Task: estimate the MACE-MPA-0 (machine-learned potential) result for In3GaN4 (Pm) (+3% uniaxial strain along [010]).
Answer: energy relative to the unstrained cell 6.199 meV/atom and uniaxial stress, positive in tension 4.394 GPa

Task: estimate the PET-OMat-S (machine-learned potential) result for tetragonal As2CuMn3 (P4mm, #99) (under uniaxial strain of +1.2% in the [110] direction).
Answer: energy relative to the unstrained cell 1.004 meV/atom and uniaxial stress, positive in tension 1.907 GPa

Q: What does MACE-MPA-0 (machine-learned potential) give for Li2H2SeO5 (P21) (-1.6% uniaxial strain along [001])?
A: The energy relative to the unstrained cell is 0.387 meV/atom and the uniaxial stress, positive in tension is -0.626 GPa.

Q: What does PET-OMat-S (machine-learned potential) give for monoclinic FeLiS2 (C2/m, #12) (biaxial ε_∥ = +1.5%, (001) plane)?
A: The energy relative to the unstrained cell is 4.102 meV/atom and the mean in-plane stress, positive in tension is 2.953 GPa.